When the (0 0 1) Cr₄SnS₈ surface [F-43m] (slab thickness = 15.0 Å) is calculated with r2SCAN, the calculated band gap E_g is 0.00 eV.